DFT results

[PET-OMat-S (machine-learned potential)] monoclinic Zr2S3 (C2/m, #12), neutral Zr vacancy (site 3 of 3), 30-atom host supercell, S-rich regime: energy of formation = -1.27 eV